DFT results

| crystal | system | method | remark | energy above the wurtzite phase [meV per formula unit] |
|---|---|---|---|---|
| B3-type AlN with cation-site occupancies of 33.3% Ca and 16.7% Ta | fully relaxed, single Al24Ca16Ta8N48 SQS | HSE06 on r2SCAN+rVV10 geometries | not checked against measurements | 68.7 |
| B1-phase AlN with Ga occupying 16.7% of cation sites | fully relaxed, single Al40Ga8N48 SQS | r2SCAN | the same calculation in r2SCAN+rVV10 missed its lab check | 470.5 |
| gallium-doped Al0.83Sc0.17N, hexagonal BN-like polymorph with planarity enforced, 8.33% cation-site doping | fully relaxed, single Al36Sc8Ga4N48 SQS | HSE06 on r2SCAN+rVV10 geometries | not checked against measurements | 170.5 |
| layered hexagonal (held flat) AlN with Zn on 12.5% of the cation sites and Ti on 12.5% of the cation sites | stress-free, one quasi-random Al36Zn6Ti6N48 cell | LDA | not checked against measurements | 118.7 |
| zinc-blende Al0.67Sc0.33N co-doped with 8.33% Be on the cation sublattice and 8.33% O on the anion sublattice | fully relaxed, single Al28Sc16Be4N44O4 SQS | HSE06 on r2SCAN+rVV10 geometries | not checked against measurements | 112.9 |
| rock salt Al0.75Sc0.25N with Zn on 2.08% of the cation sites and Si on 2.08% of the cation sites | stress-free, one quasi-random Al34Sc12SiZnN48 cell | r2SCAN | the same calculation in r2SCAN+rVV10 missed its lab check | 223.7 |
| zinc-blende Al0.67Sc0.33N doped with 6.25% Be on the cation sublattice and compensated by 2.08% vacancies on the N sublattice | fully relaxed, single Al29Sc16Be3N47 SQS | HSE06 on r2SCAN+rVV10 geometries | not checked against measurements | 119.1 |
| zb-GaN:Nd with Nd on 16.7% of cation sites | fully relaxed, single Ga40Nd8N48 SQS | r2SCAN+rVV10 | not checked against measurements | 42.9 |
| GaN in the NaCl (B1) structure containing 33.3% zinc and 16.7% tantalum on the metal sites | fully relaxed, single Ga24Zn16Ta8N48 SQS | PBEsol | the same calculation in r2SCAN+rVV10 missed its lab check | 447.0 |
| zb-AlN:La with La on 25% of cation sites | fully relaxed, single Al36La12N48 SQS | HSE06 on r2SCAN+rVV10 geometries | not checked against measurements | -58.7 |
| B1-phase AlN with Dy occupying 16.7% of cation sites | fully relaxed, single Al40Dy8N48 SQS | PBEsol | the same calculation in r2SCAN+rVV10 missed its lab check | 289.9 |
| layered hexagonal (held flat) GaN with Yb on 33.3% of the cation sites | stress-free, one quasi-random Ga32Yb16N48 cell | PBEsol | not checked against measurements | 218.8 |
| aluminum-doped Ga0.75Sc0.25N, hexagonal BN-like polymorph with planarity enforced, 33.3% cation-site doping | fully relaxed, single Ga20Al16Sc12N48 SQS | HSE06 on r2SCAN+rVV10 geometries | not checked against measurements | 213.4 |
| zinc blende AlN with Ca on 8.33% of the cation sites and V on 4.17% of the cation sites | stress-free, one quasi-random Al42Ca4V2N48 cell | LDA | not checked against measurements | 99.0 |
| B1-phase AlN with Dy occupying 4.17% of cation sites | fully relaxed, single Al46Dy2N48 SQS | r2SCAN | the same calculation in r2SCAN+rVV10 missed its lab check | 384.3 |
| zb-Al0.83Sc0.17N:La with La on 2.08% of cation sites | fully relaxed, single Al39Sc8LaN48 SQS | r2SCAN+rVV10 | not checked against measurements | 74.8 |
| lanthanum-doped Al0.83Sc0.17N, hexagonal BN-like polymorph with planarity enforced, 16.7% cation-site doping | fully relaxed, single Al32Sc8La8N48 SQS | PBEsol | not checked against measurements | 173.2 |
| rock salt AlN with Zn on 25% of the cation sites and Si on 25% of the cation sites | stress-free, one quasi-random Al24Zn12Si12N48 cell | r2SCAN+rVV10 | this method missed its lab check | 568.3 |
| zinc blende AlN with Dy on 33.3% of the cation sites | stress-free, one quasi-random Al32Dy16N48 cell | r2SCAN | not checked against measurements | 91.2 |
| rock salt Al0.75Sc0.25N with B on 2.08% of the cation sites | stress-free, one quasi-random Al35Sc12BN48 cell | r2SCAN+rVV10 | this method missed its lab check | 165.9 |
| cubic (B1) GaN with 8.33% cation-site Mg and 8.33% anion-site O substitution | fully relaxed, single Ga44Mg4N44O4 SQS | PBEsol | the same calculation in r2SCAN+rVV10 missed its lab check | 711.7 |
| B1-phase Al0.75Sc0.25N with In occupying 4.17% of cation sites | fully relaxed, single Al34Sc12In2N48 SQS | r2SCAN | the same calculation in r2SCAN+rVV10 missed its lab check | 244.6 |
| B3-type GaN with cation-site occupancies of 25% Mg and 12.5% Nb | fully relaxed, single Ga30Mg12Nb6N48 SQS | LDA | not checked against measurements | 55.6 |
| B1-phase Ga0.75Sc0.25N with In occupying 8.33% of cation sites | fully relaxed, single Ga32Sc12In4N48 SQS | r2SCAN | the same calculation in r2SCAN+rVV10 missed its lab check | 509.0 |